Task: estimate the r2SCAN result for Al8C3N4 (R-3m, No. 166).
Answer: bulk modulus B0 184 GPa

Q: What does r2SCAN+U give for K2ScNp3O12 (C2/m, No. 12)?
A: The n(K 3p) per atom summed over filled states is 6.0, the centroid of the occupied K 3p PDOS (E_VBM = 0) is -12.48 eV, the n(Sc 3d) per atom summed over filled states is 1.1, the centroid of the occupied Sc 3d PDOS (E_VBM = 0) is -2.99 eV, the n(Np 6d) per atom summed over filled states is 1.6 and the centroid of the occupied Np 6d PDOS (E_VBM = 0) is -3.25 eV.

Task: estimate the r2SCAN result for Sc4Ti2Ga3N3 (C2/c, No. 15).
Answer: ΔHf -1.35 eV/atom

Q: What does r2SCAN+rVV10 shifted to the HSE06 gap give for KZnSb (P63/mmc, No. 194)?
A: The static refractive index n(0) is 2.98, the ε_inf is 8.90, the optical constant n at 589 nm is 3.32, the birefringence in the long-wavelength limit is 0.990, the birefringence at 589 nm is 1.056 and the photon energy hν at the 1 per micron onset of direct absorption is 1.44 eV.

Task: estimate the r2SCAN+U result for Fe6O5F7 (P1, No. 1).
Answer: ΔHf -2.15 eV/atom

Task: estimate the r2SCAN+U result for PbMn2F8 (I-42m, No. 121).
Answer: magnetic moment per atom 0.73 Bohr magnetons per atom

Q: What does r2SCAN+rVV10 give for Ba2Sr2Bi2S (I4/mmm, No. 139)?
A: The bulk modulus B0 is 34 GPa.

Q: What does r2SCAN give for CaLaPd2Ge4 (Amm2, No. 38)?
A: The rigidity modulus is 30.6 GPa, the elastic modulus is 82.2 GPa, the Poisson's ratio σ is 0.34, the ρ is 6.82 g cm⁻³, the B is 85.0 GPa and the A^U is 0.38.